Calculated properties

RPBE ΔSCF on r²SCAN+rVV10 geometries predicts that a surface Mo atom (bonded to 10 Mo, and to F of the adsorbate; level with the adsorbate-free surface's top heavy atom; one of 7 alike) beside reacted ClF3 (split into Cl (on Mo) and 3 × F (on Mo)) on clean Mo(110) (surface coverage 0.89 nm⁻²) (remark: its lab check passed, but had no case like this; other products may be lower) has a core-level Mo 3d5/2 binding energy (from the Fermi level, calibrated to one measured line) of 227.84 eV and a core-level Mo 3d5/2 binding-energy shift (relative to the substrate's own line) of -0.05 eV.